First-principles data

1. baddeleyite-type HfO$_{2}$, Mg$_\text{Hf}$–Nb$_\text{Hf}$ center: HSE06 hybrid DFT (remark: the host may rearrange around Mg_Hf–Nb_Hf(+1); shallow levels aren't counted) highest charge state in which the defect is stable 1 e
2. SrSn3S4 (space group Pm), Li on Sr's site: DD-RSH-CAM (1-/0) thermodynamic transition level above the valence band edge 0.00 eV, (1-/0) thermodynamic transition level below the conduction band edge 1.03 eV
3. (110)-oriented antiperovskite Mn$_{3}$RhN surface (space group No. 221), half a layer of Mn termination above MnRhN: r2SCAN meta-GGA work function Φ 3.6 eV
4. aluminum vanadium oxide AlVO$_{4}$ (space group No. 2), O$_\text{i}$ defect: HSE06 hybrid DFT (2+/3+) thermodynamic transition level above the valence band edge 0.25 eV, (2+/3+) thermodynamic transition level below the conduction band edge 4.47 eV, (1+/2+) thermodynamic transition level above the valence band edge 0.54 eV, (1+/2+) thermodynamic transition level below the conduction band edge 4.18 eV, (0/1+) thermodynamic transition level above the valence band edge 1.25 eV, (0/1+) thermodynamic transition level below the conduction band edge 3.46 eV